DFT results

crystal & symmetry & case & theory & remark & result \\
\hline
orthorhombic BiAgSF$_{2}$(100) slab & Cmcm, no. 63 & 7.6 Å film & PBEsol & - & CBM depth below vacuum 3.54 eV \\
monoclinic MoTaN(010) slab & Cm, no. 8 & 5.9 Å film & r2SCAN+D3(BJ) & doubtful: the cells may differ in a second way, such as a distortion that only some of them made, so their differences needn't come from the stated change & work function Φ 3.24 eV \\
tetragonal GaPt$_{5}$Mg & P4/mmm, no. 123 & neutral Mg vacancy, 28-atom cell & PBEsol & - & electronic DOS in a window of about ±0.4 eV centered on the Fermi energy 0.809 states/eV per atom \\
monoclinic Hf$_{4}$Se$_{3}$STe$_{4}$ & Cm, no. 8 & - & rev-vdW-DF2 & - & ΔH$_{f}$ -1.12 eV/atom \\
Zr2V3W & R-3m & neutral Zr-on-V antisite, 24-atom cell & HISS & - & electronic DOS in a window of about ±0.4 eV centered on the Fermi energy 1.082 states/eV per atom \\
rhombohedral Co$_{4}$Rh$_{3}$(11-20) slab & R-3m, no. 166 & 5.2 Å film & GAM & - & work function Φ 4.24 eV \\
K2ScTlI6 & R3 & neutral Tl-on-I antisite (site 1 of 2), 30-atom cell, from the pure elements & LDA & doubtful: it includes the strain energy of another functional's geometry & formation energy E$_{f}$ 3.66 eV \\
monoclinic FeSeS & P2$_{1}$/c, no. 14 & Sb substituting for S, 1 in 8 & WC & doubtful: the moment doesn't fit the electron count, so bands are partly filled on this k-mesh & total spin magnetic moment of the cell 0.847 Bohr magnetons; maximum spin magnetic moment on a single atom 0.417 Bohr magnetons \\